Co4 Ni1 Pd1 (#8)
functional: HSE
net magnetization: 1.50 μB per atom